Calculated properties

Crystal; System; Method; F–F separation [Å]
gaseous F2⁺; doublet, cation of: fluorine; ωB97X-D3(BJ); 1.277